Simulation summary

1. CoAgAl2 (P4/mmm), -1.2% biaxial strain in the (001) plane: DFT-PBEsol calculated energy gap 0.00 eV
2. W3VS8 (Imm2): PBE+D3(BJ) largest W–ligand distance in the first coordination shell 2.407 Å
3. rock-salt lanthanum monoarsenide (Fm-3m), -3.6% biaxial strain in the (001) plane, other dimensions held: DFT-PBE lowest zone-center optical phonon frequency (negative if imaginary) 101.2 cm⁻¹
4. RuPb2TaO6 (Fm-3m): DFT-PBE average DOS within approximately ±0.2 eV of the Fermi level 0.333 states/eV per atom, spin polarization P close to the Fermi level -81.51 %, largest local spin magnetic moment μ_spin 0.759 Bohr magnetons